Simulation summary

At the ωB97X-D3(BJ) level, gaseous AlCl3(NHMe2)⁻ (doublet, anion of: trichloro(dimethylamine)aluminium) (remark: the ion is at best metastable) shows a zero-point energy of 2.728 eV.
According to HSE06 on r2SCAN geometries, an In atom (bonded to 5 O at 2.05 to 2.20 Å) in non-crystalline InGaZnO4 formed by cooling at 270 kelvin per picosecond (no defects, quench #7) (remark: such values missed their lab check, which had only other elements; a learned potential made the glass; the sign means little, as η is near 1) has a quadrupole coupling C_Q of ¹¹⁵In of 197 MHz.